According to GGA-PBE, Hg2PF (#160) has a formation enthalpy of -0.39 eV per atom. According to DFT-LDA, a 2D slab of ordered GaSe0.5S0.5 (ε_biax = +1% in plane) has a mean nearest-neighbor separation of 2.377 Å, a thickness excluding van der Waals radii of 4.610 Å, a smallest first-neighbour distance of gallium of 2.343 Å and a longest center-to-vertex distance in the Ga coordination polyhedron of 2.419 Å. According to r2SCAN meta-GGA, Sn6SiC5 (#8) (at p = 6 GPa) has an electronic density of states near the Fermi level (within about 0.4 eV) of 0.238 states/eV per atom. At the GGA-PBE level, Al2ScInN4 (I-4m2) (remark: doubtful) shows an effective mass of electrons of 0.31 mₑ.